DFT results

## SbO$_2$F (C2/c)
DFT (r2SCAN) results
mean electron mass: 0.53 electron masses

## Ca4BiAsBr2 (P2/m)
r2SCAN+rVV10 results
mean electron mass: 0.42 electron masses

## Cs$_2$SnI$_6$ (cesium hexaiodostannate(IV)) (Fm$\bar{3}$m)
r2SCAN+rVV10 results
mean electron mass: 0.23 electron masses

## Rb$_2$Ag$_2$HgCl$_6$ (R$\bar{3}$m)
r2SCAN+rVV10 results
mean electron mass: 0.26 electron masses

## Na$_2$Li$_2$CeO$_4$ (C2/m)
DFT (r2SCAN) results
mean electron mass: 22.00 electron masses

## MgCdS$_2$ (R$\bar{3}$m)
DFT (r2SCAN) results
mean electron mass: 0.31 electron masses

## NaMoO$_2$(PO$_4$) (P2$_1$/c)
DFT (r2SCAN) results
mean electron mass: 10.00 electron masses

## Rb2MoO2F4 (Cmc21)
DFT (r2SCAN) results
mean electron mass: 44.00 electron masses

## SiSeS (C2/m)
r2SCAN+rVV10 results
mean electron mass: 0.87 electron masses

## BaAlPbH (P3m1)
r2SCAN+rVV10 results
mean electron mass: 0.13 electron masses

## K$_2$Ba$_2$NpO$_6$ (C2/m)
DFT (r2SCAN) results
mean electron mass: 11.00 electron masses

## Y6RuCl10 (P-1)
r2SCAN+rVV10 results
mean electron mass: 7.00 electron masses

## AcFePtO$_6$ (P312)
r2SCAN+U results
mean electron mass: 29.00 electron masses

## Ba2GeO4 (Pna21)
DFT (r2SCAN) results
mean electron mass: 0.44 electron masses

## Li$_4$Dy$_3$BiS$_8$ (R$\bar{3}$m)
DFT (r2SCAN) results
mean electron mass: 0.59 electron masses

## Al(SH)S (Cmc21)
r2SCAN+rVV10 results
mean electron mass: 0.42 electron masses

## C$_7$H$_5$ONS (P2$_1$)
r2SCAN+rVV10 results
mean electron mass: 5.30 electron masses

## ScAlTe3 (Ama2)
r2SCAN+rVV10 results
mean electron mass: 0.74 electron masses

## KH$_4$C$_2$PO$_6$ (P2$_1$)
DFT (r2SCAN) results
mean electron mass: 12.00 electron masses

## C13H8BrClFNO (P-1)
r2SCAN+rVV10 results
mean electron mass: 6.60 electron masses

## Ba3GaAs3 (Cmce)
r2SCAN+rVV10 results
mean electron mass: 0.64 electron masses

## Ce$_4$FeO$_{10}$ (P2/c)
r2SCAN+U results
mean electron mass: 1.90 electron masses

## C$_{11}$H$_6$N$_2$O (P2$_1$/c)
r2SCAN+rVV10 results
mean electron mass: 4.00 electron masses

## ZnAlON (Pmc2$_1$)
DFT (r2SCAN) results
mean electron mass: 0.28 electron masses